Simulation summary

At the r2SCAN level, SrNb3S6 (space group R3m, rhombohedral) shows a density of states within about 0.2 eV of the Fermi energy of 0.700 states/eV per atom. According to PBEsol, α-ZrSi (space group Pnma) (+1.5% biaxial strain in the (001) plane) has a density of states within about 0.2 eV of the Fermi energy of 0.261 states/eV per atom, an energy difference ΔE with respect to the unstrained lattice of 7.513 meV/atom and a mean in-plane stress (negative in compression) of 4.522 GPa. At the LDA level, MgLi (space group Pm-3m) (on the lattice of MgAg) shows a density of states within about 0.2 eV of the Fermi energy of 0.383 states/eV per atom and an average vF of 9.292 10⁵ m/s. At the r2SCAN level, ScP2S4Br (space group P4/mmm, tetragonal) shows a density of states within about 0.2 eV of the Fermi energy of 0.262 states/eV per atom. At the r2SCAN level, BiSbO2Se2 (space group Cmmm, orthorhombic) shows a density of states within about 0.2 eV of the Fermi energy of 0.456 states/eV per atom. According to PBE, ZrMoRu2N2 (space group P4mm, tetragonal) (at 8 gigapascals) has a density of states within about 0.2 eV of the Fermi energy of 0.770 states/eV per atom. According to r2SCAN, MoN (molybdenum mononitride) (space group P6_3/mmc, hexagonal) (+0.8% (10-10) biaxial strain) has a density of states within about 0.2 eV of the Fermi energy of 0.374 states/eV per atom. According to PBE, TaNbC2 (space group P-6m2, hexagonal) (+1.6% biaxial strain in (0001), no Poisson relaxation) has a density of states within about 0.2 eV of the Fermi energy of 0.428 states/eV per atom and an average vF of 6.316 10⁵ m/s.